Computed values

monoclinic HfO2 (P21/c), Sn on Hf's site next to Zr on Hf's site, charge -1, spin 1/2, about C1 symmetry, nucleus: O with 3 Hf at 2.11 to 2.20 Å and 1 Sn at 2.36 Å, 2.36 Å from the atom with the most spin / PBEsol on HSE06 geometries (remark: this charge is never the stable one) / isotropic ¹⁷O hyperfine coupling a -40.6 MHz / axial ¹⁷O hyperfine coupling b (A∥ = a + 2b) -6.61 MHz / quadrupole coupling eQVzz/h of ¹⁷O -0.92 MHz / net spin on the atom (in its Voronoi cell) 0.059 electrons
rutile SnO$_{2}$, substitutional mercury impurity at the tin site, charge -1, spin 1/2, about C2h symmetry, nucleus: O with 3 Sn at 2.05 to 2.08 Å, 4.69 Å from the atom with the most spin, mean of 2 alike / PBEsol on HSE06 geometries / isotropic ¹⁷O hyperfine coupling a -11.1 MHz / axial ¹⁷O hyperfine coupling b (A∥ = a + 2b) -3.65 MHz / quadrupole coupling eQVzz/h of ¹⁷O 6.54 MHz / net spin on the atom (in its Voronoi cell) 0.022 electrons
m-ZrO$_{2}$, substitutional hafnium impurity at the zirconium site adjacent to interstitial oxygen, charge -1, spin 1/2, about C1 symmetry, nucleus: O with 1 O at 2.04 Å, 1 Hf at 2.08 Å and 2 Zr at 2.15 to 2.21 Å, 2.04 Å from the atom with the most spin / DD-PBE0 on HSE06 geometries (remark: this charge is never the stable one) / isotropic ¹⁷O hyperfine coupling a -50.7 MHz / axial ¹⁷O hyperfine coupling b (A∥ = a + 2b) -64.1 MHz / quadrupole coupling eQVzz/h of ¹⁷O -4.07 MHz / net spin on the atom (in its Voronoi cell) 0.382 electrons
θ-Al$_{2}$O$_{3}$ (#12), hydrogen at an interstitial site adjacent to hydrogen at an interstitial site, charge +1, spin 1/2, about C1 symmetry, nucleus: O with 4 Al at 1.82 to 2.00 Å, 2.25 Å from the atom with the most spin / hybrid DFT (HSE06) (remark: this charge is never the stable one) / isotropic ¹⁷O hyperfine coupling a -22.8 MHz / axial ¹⁷O hyperfine coupling b (A∥ = a + 2b) -5.18 MHz / quadrupole coupling eQVzz/h of ¹⁷O -0.88 MHz / field-gradient asymmetry η 0.30 / net spin on the atom (in its Voronoi cell) 0.029 electrons / net s spin on the atom (in its PAW sphere) 0.003 electrons